{"formula": "Ba4Rh2AuZn(11-20) slab", "sg": "P-6m2", "case": "thickness t = 9.0 Å", "xc": "LDA", "WF [eV]": 1.78}
{"formula": "TaRu3Si2(110) slab", "sg": "P4/mmm", "case": "thickness t = 8.2 Å", "xc": "HSE", "WF [eV]": 4.83}
{"formula": "Mg4AgIn5(110) slab", "sg": "P4/mmm", "case": "thickness t = 4.5 Å", "xc": "HSE03", "WF [eV]": 3.96}
{"formula": "NbW3Mo8(010) slab", "sg": "Cmmm", "case": "thickness t = 14.1 Å", "xc": "vdW-DF", "WF [eV]": 3.68}
{"formula": "Y6MnSn2", "case": "(10-10) thin film, approximately 14 Å thick, indexed in the ordered unit cell, with Ge on the outermost Sn sites", "xc": "HSE", "WF [eV]": 2.73}
{"formula": "CuIn3(010) slab", "sg": "P21/m", "case": "thickness t = 15.8 Å", "xc": "GGA-PBEsol", "WF [eV]": 4.06}
{"formula": "Co4Ni3(100) slab", "sg": "Immm", "case": "thickness t = 4.9 Å", "xc": "vdW-DF2", "WF [eV]": 4.89}
{"formula": "NbCoTe2", "sg": "Cmce", "case": "2D form, 2 layers thick", "xc": "OFR2", "WF [eV]": 4.44}
{"formula": "Sr4RhAg(010) slab", "sg": "C2/c", "case": "thickness t = 14.4 Å", "xc": "optB88-vdW", "WF [eV]": 1.39}
{"formula": "VSe5", "case": "Nb_V in a sheet, on 1 of 6 sublattice sites", "xc": "HISS", "remark": "doubtful: this k-mesh is coarse for a metal", "WF [eV]": 4.52}
{"formula": "ZrVTe4", "case": "sheet", "xc": "GGA-PBEsol", "WF [eV]": 4.83}
{"formula": "Rh2Pd(100) slab", "sg": "I4/mmm", "case": "thickness t = 4.0 Å", "xc": "HSE", "WF [eV]": 4.40}